formula	symmetry	case	functional	remark	net spin magnetic moment per cell [Bohr magnetons]	highest spin moment of any atom [Bohr magnetons]
AgIn2PSe2	No. 119	Se-site Bi, 1 in every 10 substituted	DFT-r2SCAN	-	1	0.297
GaAl5P3As3	No. 25	neutral Al-site vacancy (site 1 of 5), 24-site supercell	DSH	doubtful	0.250	0.029
Ba2Ag2Se3	No. 2	Ag-site Ni (site 2 of 2), 1 in every 8 substituted	DFT-r2SCAN	-	1	0.946
SbTe	P-3m1	Cr substituting for Sb (site 3 of 3), 1 in 18	DFT-r2SCAN	doubtful: the moment doesn't fit the electron count, so bands are partly filled on this k-mesh	3.222	3.693